Computed values

When a (0001)-oriented rhombohedral Sc<sub>2</sub>LiO surface (R-3m) is calculated with DFT (r2SCAN), the surface energy σ is 0.77 J/m².

When the (20-1) surface of Ba3O2Br (P21/m) is calculated with DFT (r2SCAN) (remark: perhaps lowered by a distortion), the surface energy σ is 0.34 J/m².

We ran r2SCAN+rVV10 on the (001) surface of TbBiO2Cl2 (P4/nmm) and found that its surface energy σ is 0.22 J/m².

We ran DFT (r2SCAN) on a (010)-oriented orthorhombic TaCoSr<sub>4</sub>O<sub>8</sub> surface (Cmmm) (without spin polarization) and found that its surface energy σ is 0.75 J/m².

We ran r2SCAN+rVV10 on a (110)-oriented cation-ordered orthorhombic zinc titanium nitride surface (remark: may be polar) and found that its surface energy σ is 2.04 J/m².

When the (102) surface of alpha-P4S3 (Pnma) is calculated with r2SCAN+rVV10, the surface energy σ is 0.14 J/m².

When a (112)-oriented orthorhombic AlHf surface (Pnma) is calculated with DFT (r2SCAN), the surface energy σ is 1.93 J/m².

We ran DFT (r2SCAN) on a (120)-oriented orthorhombic AlRu<sub>6</sub>Ti<sub>5</sub> surface (Immm) and found that its surface energy σ is 2.99 J/m².